DFT results

ZnGaGeN3 (Pna21) by r2SCAN meta-GGA -> E_form -0.44 eV/atom
BaIn2Ge6As2 (P-3m1) by r2SCAN meta-GGA -> bulk modulus 58 GPa
Ti2VTeSe4 (P-1) by r2SCAN+rVV10 -> largest local moment 2.17 μB, magnetisation μ0M 0.00 T, Fermi-level spin polarization magnitude 0.00 %, energy of the lowest non-ferromagnetic order relative to the ferromagnetic state -50 meV per magnetic atom
TaSiAs (P4/nmm) by r2SCAN meta-GGA -> E_form -0.55 eV/atom